{"formula": "monoclinic zirconium oxide", "sg": "P2_1/c, No. 14", "case": "vacancy on the O sublattice paired with Sr incorporated on the Zr sublattice (V(O)–Sr(Zr)), charge -1, spin 1/2, on the O site with 3 Zr at a mean 2.09 Å, about C1 symmetry, nucleus: Zr with 6 O at 2.00 to 2.28 Å, 3.59 Å from the atom with the most spin", "xc": "DD-PBE0 on HSE06 geometries", "remark": "hardly checked against measurements for such a metal; much of the isotropic part may be the PAW potential's error; the isotropic part is numerically unsure by about 3 MHz; the orbital term is left out, and may be large; the isotropic part lacks core polarization", "isotropic hyperfine parameter a for zirconium-91 [MHz]": -68.1}
{"formula": "ordered Hf0.5Zr0.5O2", "sg": "Pc, No. 7", "case": "H in an interstitial position paired with Ti incorporated on the Hf sublattice (H(i)–Ti(Hf)), polar orthorhombic phase, Hf and Zr in alternate (001) planes, charge 0, spin 1/2, about C1 symmetry, nucleus: Zr with 7 O at 2.04 to 2.26 Å, 3.33 Å from the atom with the most spin", "xc": "PBEsol on HSE06 geometries", "remark": "hardly checked against measurements for such a metal; the isotropic part is numerically unsure by about 3 MHz; the isotropic part lacks core polarization", "isotropic hyperfine parameter a for zirconium-91 [MHz]": -4.47}